compound, symmetry, system, functional, remark, substitution energy [eV]
cubic perovskite BaFeO3, -, "Ge_Fe defect, site fraction 1/7", DFT-HSE06, doubtful: it includes the strain energy of another functional's geometry, -1.33
In5P2AsSb2, Cm, "Se_P defect, site fraction 1/6", DFT-PBEsol, doubtful, -0.10
Sc10In3Te3, P-62m, "Ga_In defect, site fraction 1/6", r2SCAN+SOC, doubtful: it includes the strain energy of another functional's geometry, -0.38
TiRuFeGe, F-43m, "Tl_Ge defect, site fraction 1/8", r2SCAN+rVV10+SOC, -, 2.77